Calculated properties

lanthanum copper gallium silicide LaCu2GaSi (P4/nmm, No. 129)
functional: r²SCAN
reflectance at 450 nm: 44 %
reflectance at 550 nm: 46 %
reflectance at 633 nm: 49 %
reflectance at 650 nm: 48 %

iron cobalt germanide Fe14CoGe (Cmmm, No. 65)
functional: r²SCAN
ρλ product along the least favorable axis: 15.8 ×10⁻¹⁶ Ω m²
spin polarization P of the electric current: 66 %

TaMnB4 (P6/mmm)
functional: r²SCAN
B–B nearest-neighbor distance: 1.75 Å
first-neighbor distance r(Mn–B): 2.33 Å
first-neighbor distance r(Ta–B): 2.43 Å

AuCrGeS3 (Cmcm)
functional: r²SCAN
cell volume per atom: 19.2 Å³ per atom